Simulation summary

Task: estimate the r2SCAN molecular dynamics result for a recoil event initiated on the nitrogen sublattice of silicon nitride (Si3N4) (β-Si3N4 type, PKA site: off 3-fold axes, CN = 3 (Si), cell: 182 atoms, 0 K, PKA direction: [-0.03 -0.1 0.13 1], angle to a PKA→neighbor bond vector = 60°, impact parameter b = 0.3 Å for Si at 3.4 Å along the recoil direction, E_PKA = 56.3 eV, one trajectory).
Answer: PKA displacement at t = 2.43 fs 0.67 Å, PKA displacement at t = 3.67 fs 0.99 Å, PKA displacement at t = 5.37 fs 1.43 Å, PKA displacement at t = 7.62 fs 1.96 Å, PKA displacement at t = 11.89 fs 2.49 Å and PKA displacement at t = 17.38 fs 2.22 Å

Task: estimate the r2SCAN molecular dynamics result for a recoil event initiated on the oxygen sublattice of hafnium oxide (HfO2) (baddeleyite-type monoclinic phase with a < b < c and β = 99°, 192-atom cell, T = 0 K, one run, primary knock-on atom bonded to 4 Hf, launched with 20.6 eV at ~3° off [-100] and 43° from head-on with a bonded neighbour, aimed to miss the O atom 2.2 Å ahead by 1.2 Å) (remark: may be off, as a trajectory didn't conserve energy well).
Answer: PKA displacement at t = 2.88 fs 0.45 Å, PKA displacement at t = 3.62 fs 0.56 Å, PKA displacement at t = 5.99 fs 0.89 Å, PKA displacement at t = 8.77 fs 1.21 Å, PKA displacement at t = 13.15 fs 1.60 Å and PKA displacement at t = 19.08 fs 2.04 Å

Q: What does r2SCAN molecular dynamics give for a recoil event initiated on the nitrogen sublattice of hexagonal aluminum nitride (AlN) (P63mc) (wurtzite phase, 74 eV PKA bonded to 4 Al, 192 atoms, T = 0 K, launched ~3° off [0001] and 69° off the vector to a bonded neighbor, aimed to miss the Al atom 3.1 Å ahead by 0.2 Å, one MD run)?
A: The PKA displacement at t = 2.47 fs is 0.78 Å, the PKA displacement at t = 3.54 fs is 1.11 Å, the PKA displacement at t = 5.37 fs is 1.65 Å, the PKA displacement at t = 7.75 fs is 2.20 Å, the PKA displacement at t = 11.95 fs is 2.13 Å and the PKA displacement at t = 17.16 fs is 1.95 Å.

Task: estimate the r2SCAN molecular dynamics result for a recoiling C atom in SiC (F-43m) (bonded to 4 Si, 184-atom cell at 0 K, kicked along [0.75 0.4 1], 54° from pointing at a bonded neighbour, on a line that passes 1.0 Å from the C atom 2.9 Å ahead, one trajectory after a recoil of 27.1 eV).
Answer: PKA displacement at t = 2.16 fs 0.44 Å, PKA displacement at t = 3.24 fs 0.66 Å, PKA displacement at t = 4.92 fs 0.97 Å, PKA displacement at t = 7.31 fs 1.39 Å, PKA displacement at t = 10.59 fs 1.91 Å and PKA displacement at t = 15.87 fs 2.61 Å

Task: estimate the r2SCAN molecular dynamics result for a recoil event initiated on the germanium sublattice of cubic germanium (Ge) (Fd-3m) (4-fold coordinated by Ge, 144 atoms in the cell, 0 K, knock-on direction ≈3° from [110] and 37° from an outward bond vector, Ge atom 4.0 Å ahead and 0.2 Å off that line, one run with recoil energy 32.6 eV).
Answer: PKA displacement at t = 666.6 fs 7.45 Å, PKA displacement at t = 1000.85 fs 7.24 Å and PKA displacement at t = 1495.85 fs 7.38 Å

Q: What does r2SCAN molecular dynamics give for a recoil event initiated on the silicon sublattice of cubic SiGe (F-43m) (single 20.6 eV recoil event in a 144-atom cell at 0 K, 4-fold Ge coordination, launched ~3° from [110] and 38° from the vector to a bonded neighbour, initial line of flight passing 0.2 Å from the Si atom 3.9 Å ahead)?
A: The PKA displacement at t = 3.81 fs is 0.45 Å, the PKA displacement at t = 4.79 fs is 0.56 Å, the PKA displacement at t = 7.86 fs is 0.89 Å, the PKA displacement at t = 11.23 fs is 1.22 Å, the PKA displacement at t = 17.22 fs is 1.74 Å and the PKA displacement at t = 24.49 fs is 2.35 Å.

Q: What does r2SCAN molecular dynamics give for a recoiling Si atom in Si (Fd-3m) (bonded to 4 Si, 144-atom cell at 0 K, kicked about 3° off [210], 38° from pointing at a bonded neighbour, on a line that passes 1.4 Å from the Si atom 3.6 Å ahead, one trajectory after a recoil of 17.2 eV)?
A: The PKA displacement at t = 4.18 fs is 0.45 Å, the PKA displacement at t = 5.26 fs is 0.56 Å, the PKA displacement at t = 7.51 fs is 0.78 Å, the PKA displacement at t = 11.25 fs is 1.11 Å, the PKA displacement at t = 16.88 fs is 1.53 Å and the PKA displacement at t = 24.44 fs is 2.06 Å.

Q: What does r2SCAN molecular dynamics give for a recoiling Mg atom in MgO (Fm-3m) (bonded to 6 O, 184-atom cell at 0 K, kicked along [-0.1 0.11 -1], 8° from pointing at a bonded neighbour, on a line that passes 0.3 Å from the O atom 2.1 Å ahead, one trajectory after a recoil of 97.2 eV)?
A: The PKA displacement at t = 384.77 fs is 4.50 Å.